When the neutral Vac_Nb defect in NbPdTe5 [Cmcm] is calculated with r2SCAN+rVV10, the vacancy-induced change in total magnetic moment is 0.00 μ_B.
When the neutral Vac_Lu defect in Lu16O23 [P1] is calculated with r²SCAN, the vacancy-induced change in total magnetic moment is 1 μ_B.
When a neutral Ni vacancy in W2NiRu [Cmcm] is calculated with r²SCAN, the vacancy-induced change in total magnetic moment is 0.00 μ_B.
When the neutral Vac_Se defect in Ca2TeSe [P63/mmc] is calculated with r2SCAN+rVV10, the vacancy-induced change in total magnetic moment is 0.00 μ_B.